According to HSE06, iron(II) pyrophosphate [C2/m] has a shortest distance from O to its first shell of neighbours of 1.516 Å and a longest distance from O to its first shell of neighbours of 1.558 Å.

At the r2SCAN level, IrBa2O6 [Fm-3m] (+3% biaxial strain parallel to (110)) (remark: doubtful) shows a shortest distance from O to its first shell of neighbours of 1.862 Å and a longest distance from O to its first shell of neighbours of 1.876 Å.

According to PBEsol, Li2CoCrO4 [C2/m] has a shortest distance from O to its first shell of neighbours of 1.922 Å and a longest distance from O to its first shell of neighbours of 2.148 Å.

According to r2SCAN+D3(BJ), Bi2SrO4 [C2/m] has a shortest distance from O to its first shell of neighbours of 2.015 Å and a longest distance from O to its first shell of neighbours of 2.281 Å.